{"formula": "Ti2Pd9Ge", "sg": "P4/mmm, no. 123", "case": "neutral Ge vacancy, 48-atom cell, from the pure elements", "xc": "DFT (r2SCAN)", "defect formation enthalpy ΔHf [eV]": 1.81}
{"formula": "CrPt4PdP", "sg": "P4/mmm", "case": "neutral Pd-on-P antisite, 28-atom cell, from the pure elements", "xc": "DFT (r2SCAN)", "defect formation enthalpy ΔHf [eV]": 3.09}
{"formula": "TiTaCo2", "sg": "P4/mmm", "case": "neutral Ti-on-Ta antisite, 32-atom cell, from the pure elements", "xc": "hybrid DFT (HSE06)", "remark": "doubtful: it includes the strain energy of another functional's geometry", "defect formation enthalpy ΔHf [eV]": -0.21}
{"formula": "NbWAl6", "sg": "C2/m, no. 12", "case": "neutral Al vacancy (next to 8 Al, 2 Nb and 2 W), 24-atom cell, from the pure elements", "xc": "rSCAN", "remark": "doubtful: it includes the strain energy of another functional's geometry", "defect formation enthalpy ΔHf [eV]": 0.70}
{"formula": "Al6As5Sb", "sg": "C222", "case": "neutral Sb-on-Al antisite (next to 4 As), 24-atom cell, from the pure elements", "xc": "DFT (r2SCAN)", "defect formation enthalpy ΔHf [eV]": 2.95}
{"formula": "Ga8Te3Se5", "sg": "Pm", "case": "neutral Se-on-Te antisite (site 2 of 3), 32-atom cell, from the pure elements", "xc": "rVV10", "defect formation enthalpy ΔHf [eV]": -0.56}
{"formula": "TiTa6W5", "sg": "Immm", "case": "neutral Ta vacancy (next to 1 Ti and 7 W), 24-atom cell, from the pure elements", "xc": "DFT (PBEsol)", "defect formation enthalpy ΔHf [eV]": 4.71}
{"formula": "GeBi2Se4", "sg": "R-3m", "case": "neutral Ge-on-Bi antisite, under +0.8% of biaxial strain in the (0001) plane (on the ordered crystal's own axes), 28-atom cell, from the pure elements", "xc": "MACE-MPA-0 (machine-learned potential)", "remark": "doubtful: it relaxed to a cell whose proportions differ from the given one's by over 8%", "defect formation enthalpy ΔHf [eV]": -0.35}
{"formula": "YAuSi", "sg": "P63mc, no. 186", "case": "neutral Si vacancy, 24-atom cell, from the pure elements", "xc": "hybrid DFT (HSE06)", "remark": "doubtful: it includes the strain energy of another functional's geometry", "defect formation enthalpy ΔHf [eV]": 2.07}
{"formula": "RhCo4Ga5", "sg": "P4/mmm, no. 123", "case": "neutral Rh vacancy, 40-atom cell, from the pure elements", "xc": "r2SCAN+rVV10", "remark": "doubtful: it includes the strain energy of another functional's geometry", "defect formation enthalpy ΔHf [eV]": 1.47}
{"formula": "K2ZnF4", "sg": "I4/mmm", "case": "neutral F vacancy (2-fold site), 35-atom cell, from the pure elements", "xc": "DFT (PBEsol)", "defect formation enthalpy ΔHf [eV]": 5.71}
{"formula": "Sc2RhIn8", "sg": "P4/mmm", "case": "neutral In interstitial, 33-atom cell, from the pure elements", "xc": "SCAN+rVV10", "remark": "doubtful: it includes the strain energy of another functional's geometry", "defect formation enthalpy ΔHf [eV]": 2.19}